Formula	Space group	Method	Calculated smallest direct gap [eV]
La2ScAlO6	R-3	HSE06 hybrid DFT	6.055